DFT results

Crystal; System; Theory; Remark; Longest O-O bond length within the adsorbate [Å]
O3 on C2H5-precovered Ru(0001) (4.9 C2H5/nm²); surface cell area 1.02 nm²; rev-vdW-DF2; "includes a transfer of charge that depends on the cell, and is probably overstated; an adsorbed state may be short-lived; only a state on top of the layer, and a chemisorbed one may have been missed; it may split as it lands; the layer has a lower arrangement that the search missed; the search may have missed a lower arrangement of the layer"; 1.35